Computed values

| formula | space group | system | functional | result |
|---|---|---|---|---|
| monoclinic Sr₂SnSbP | No. 11 | holes | HSE06 with spin–orbit coupling | highest power factor over relaxation time (300 K) 9.9 ×10¹⁰ W/(m K² s); highest power factor over relaxation time (600 K) 18 ×10¹⁰ W/(m K² s); highest power factor over relaxation time (900 K) 22 ×10¹⁰ W/(m K² s) |
| monoclinic MgBe₂Se₃ | No. 9 | conduction electrons | HSE06 with spin–orbit coupling | highest power factor over relaxation time (with a coefficient of at least 100 microvolt per K, 300 K) 2.7 ×10¹⁰ W/(m K² s); highest power factor over relaxation time (with a coefficient of at least 100 microvolt per K, 600 K) 19 ×10¹⁰ W/(m K² s) |
| orthorhombic Sr₂ZnZrS₅ | No. 36 | conduction electrons | r2SCAN with spin–orbit coupling | highest power factor over relaxation time (300 K) 7.9 ×10¹⁰ W/(m K² s); highest power factor over relaxation time (600 K) 16 ×10¹⁰ W/(m K² s); highest power factor over relaxation time (900 K) 23 ×10¹⁰ W/(m K² s) |
| orthorhombic Ca₃InAs₂N | No. 71 | conduction electrons | HSE06 with spin–orbit coupling | highest power factor over relaxation time (with a coefficient of at least 100 microvolt per K, 600 K) 4.6 ×10¹⁰ W/(m K² s) |